Computed values

Formula  Space group  Case  Method  Remark  Substitution energy [eV]
ordered TiSnS2.5Se1.5  Cm  P substitutional on S (site 3 of 4), sublattice concentration 1/10  DFT-PBEsol  -  1.81
Ta2N  P-31m  Bi substituting for Ta, 1 in 18  optB86b-vdW  doubtful: it includes the strain energy of another functional's geometry  5.08
zinc-blende MgTe  -  P substitutional on Te, sublattice concentration 1/16  DFT-r2SCAN  -  2.40
Hf2VTe6  P-1  In substitutional on vanadium, sublattice concentration 1/4  PET-OMat-S (machine-learned potential)  doubtful: it includes the strain energy of another functional's geometry  0.70
Mo5CrC6  Imm2  S substitutional on C (next to 1 Cr and 5 Mo), sublattice concentration 1/12  DFT-PBEsol  -  -0.03
Ba6PtS5  C2/m  P substitutional on S (site 3 of 3), sublattice concentration 1/15  DFT-PBEsol  -  3.38
ordered Sc0.4Al0.6N  Imm2  C substitutional on N (next to 4 Al), sublattice concentration 1/25  DFT-PBEsol  -  4.72
ordered W0.5Mo0.5Ni  P4/mmm  Zr substitutional on W, sublattice concentration 1/8  DFT-r2SCAN  -  -0.86
TiTa2Sb  P4_2/mmc  Mo substitutional on Ti, sublattice concentration 1/8  DFT-PBEsol  -  0.10
HfPd9Sn2  P4/mmm  As substitutional on Sn, sublattice concentration 1/4  DFT-HSE06  doubtful: it includes the strain energy of another functional's geometry  1.60
La2IrIn8  Cmmm  Zr substitutional on La, sublattice concentration 1/6  optB88-vdW  doubtful: it includes the strain energy of another functional's geometry  1.47
D022 TiAl3  I4/mmm  Ag substituting for Ti, 1 in 16  optB88-vdW  doubtful: it includes the strain energy of another functional's geometry  2.02
La2CuSi2  C2/m  Sb substitutional on Si (3-fold site), sublattice concentration 1/12  DFT-r2SCAN  -  -0.29
ordered Sn0.1875Ge0.4375Si0.375  Cm  P substitutional on Ge (site 2 of 7), sublattice concentration 1/14  DFT-r2SCAN  doubtful  0.33
Zn3Ga2Ge3N8  Cmm2  In substitutional on Ge (site 2 of 2), sublattice concentration 1/6  PET-OMat-S (machine-learned potential)  -  1.33
ordered Ga0.5Al1.5BAs3  P3m1  Si substitutional on As (site 3 of 6), sublattice concentration 1/24  PET-OMat-S (machine-learned potential)  -  1.72
orthorhombic MgSnN2  -  vanadium substitutional on Sn, sublattice concentration 1/8  DFT-r2SCAN  -  -2.00
BeZn3O4  Pmn2_1  Ga substitutional on Zn (site 2 of 2), sublattice concentration 1/12  GAM  doubtful: it includes the strain energy of another functional's geometry  0.25
WMo2Ge3Si3  Cm  Nb substitutional on Mo (next to 6 Ge and 4 Si), sublattice concentration 1/6  DFT (LDA)  doubtful: it includes the strain energy of another functional's geometry  -0.19
KNaLaNbO5  P4/nmm  Ge substituting for Nb, 1 in 4  r²SCAN+D3(BJ)-ATM  -  6.20
chalcopyrite CuInS2  I-42d  Ta substituting for Cu, 1 in 8  OFR2  doubtful: it includes the strain energy of another functional's geometry  2.66
La2W2O9  P-1  P substituting for O (site 7 of 9), 1 in 18  DFT-HSE06  -  6.38
La2ScIr4Sb3  C222  Pd substitutional on Ir (site 1 of 3), sublattice concentration 1/12  r²SCAN+rVV10  doubtful: it includes the strain energy of another functional's geometry  -0.45
C40 WSi2  -  Cu substitutional on Si, sublattice concentration 1/18  PET-OMat-S (machine-learned potential)  -  0.16